r2SCAN+rVV10 run on unsupported 6-cation-layer (001) slab cleaved from ferroelectric o-HfO₂ (Pca21), polar c axis, +1.5% in-plane biaxial strain, unpassivated, face labels refer to the polarization before relaxation (remark: this method missed its lab check; the film left that phase as it relaxed, and what it became depends on the search) finished: percentage change from bulk in the separation of cation layers 1 and 2 (labelled from the positively polarised face) = 4.2 %, percentage change from bulk in the separation of cation layers 2 and 3 (labelled from the positively polarised face) = 3.7 %, percentage change from bulk in the separation of cation layers 3 and 4 (labelled from the positively polarised face) = 3.4 %, percentage change from bulk in the separation of cation layers 4 and 5 (labelled from the positively polarised face) = 3.7 %, percentage change from bulk in the separation of cation layers 5 and 6 (labelled from the positively polarised face) = 4.2 %
r2SCAN+rVV10 run on vacuum-separated ZrO₂ (112) slab containing 8 cation planes and constructed from the tetragonal structure (space group P42/nmc), 4 adsorbed H₂O per face per 37 Å² surface unit cell, indices based on a 3.6 × 3.6 × 5.2 Å unit cell (remark: not checked against measurements; it may have no barrier to the lower form; only metastable) finished: interlayer relaxation between cation layers 1 and 2 relative to the bulk (numbered from the surface, averaged over both faces) = 0.8 %, interlayer relaxation between cation layers 2 and 3 relative to the bulk (numbered from the surface, averaged over both faces) = 0.2 %, interlayer relaxation between cation layers 3 and 4 relative to the bulk (numbered from the surface, averaged over both faces) = 1.1 %, interlayer relaxation between cation layers 4 and 5 relative to the bulk (numbered from the surface, averaged over both faces) = -0.3 %